First-principles data

Crystal; Symmetry; Case; Theory; Remark; Formation energy [eV per atom]
TiMo2NbO8; Cmm2; -; GGA-PBE; -; -2.33
ZrNbC2; R-3m; -; GGA-PBEsol; -; -0.83
LaTaO4; P-4m2; -; r²SCAN; -; -3.21
Sn2CSi5; P-42m; -; GGA-PBEsol; -; 0.36
HfPtSe2Te2; P2/m; -; rVV10; -; -0.61
Sn2Ge2Se2TeS; Pm; -; rVV10; -; -0.32
Zr3TiS8; -; freestanding sheet; PET-OMat-S+D3(BJ) (machine-learned potential); -; -1.49
ScNi2Al10; Cmcm; -; GGA-PBE; -; -0.29
Al2ZrO5; Cmcm; -; MACE-MPA-0 (machine-learned potential); -; -3.24
PtReTe4; P2/m; -; rev-vdW-DF2; -; -0.02
HfZrW2S8; C2/m; -; r2SCAN+rVV10; doubtful: it includes the strain energy of another functional's geometry; -1.18
WSnS3Se; P3m1; -; vdW-DF-C09; doubtful: it includes the strain energy of another functional's geometry; -0.58
TiTa2Nb2N5; R3m; -; r²SCAN; -; -1.23
CdCuO2; P4/mmm; -; revPBE; doubtful: it includes the strain energy of another functional's geometry; -0.46
Sr2HfTaO6; P4/mmm; -; LAK; doubtful: it includes the strain energy of another functional's geometry; -3.43
HfSnO4; P2_1/c; -; r²SCAN; doubtful: it includes the strain energy of another functional's geometry; -2.87